Relaxed structures from a DFT study of the gas-phase ligand exchange Cu(P(CH3)3)Cp + AlCl3 → Cu(P(CH3)3)Cl + AlCpCl2

They can include metastable forms and fragments. Learned potentials proposed many of the starting structures.

An intermediate (1 Al, 8 C, 3 Cl, 1 Cu, 14 H and 1 P atoms, singlet), relaxed in ωB97X-D3(BJ):
28
pbc="F F F"
Cu -0.349 0.127 0.313
C 2.394 1.319 -1.323
H 2.794 1.816 -2.219
H 2.755 0.282 -1.285
H 2.753 1.844 -0.425
P 0.576 1.301 -1.332
C 0.167 0.58 -2.947
H 0.666 1.117 -3.768
H 0.476 -0.474 -2.947
H -0.923 0.612 -3.09
C 0.138 3.058 -1.525
H 0.439 3.615 -0.626
H -0.952 3.152 -1.639
H 0.631 3.498 -2.405
C -0.347 -2.163 2.301
H 0.245 -3.029 2.628
C -1.723 -1.956 2.734
H -2.45 -2.757 2.884
C -1.969 -0.606 2.817
H -2.93 -0.14 3.039
C -0.748 0.105 2.526
H -0.602 1.184 2.627
C 0.252 -0.83 2.243
H 1.319 -0.633 2.123
Al -0.597 -2.692 0.348
Cl 1.253 -2.287 -0.684
Cl -1.226 -4.703 0.211
Cl -2.043 -1.342 -0.578

The reactants' complex (1 Al, 8 C, 3 Cl, 1 Cu, 14 H and 1 P atoms, singlet), relaxed in ωB97X-D3(BJ):
28
pbc="F F F"
Cu -0.058 -0.277 -0.635
C 3.028 0.164 -1.942
H 3.164 -0.927 -1.962
H 4.009 0.65 -1.831
H 2.577 0.471 -2.897
P 1.917 0.611 -0.575
C 1.943 2.429 -0.587
H 1.47 2.795 -1.509
H 2.973 2.813 -0.527
H 1.364 2.807 0.268
C 2.878 0.186 0.908
H 3.012 -0.904 0.956
H 2.324 0.501 1.804
H 3.864 0.675 0.899
C -2.149 -0.607 -1.21
H -2.518 -0.455 -2.224
C -1.601 -1.838 -0.694
H -1.489 -2.765 -1.256
C -1.355 -1.673 0.677
H -0.977 -2.428 1.366
C -1.795 -0.347 1.054
H -1.488 0.173 1.968
C -2.24 0.313 -0.156
H -2.65 1.321 -0.205
Al -3.7 -0.851 1.873
Cl -4.846 -1.947 0.477
Cl -3.159 -1.953 3.611
Cl -4.498 1.063 2.348
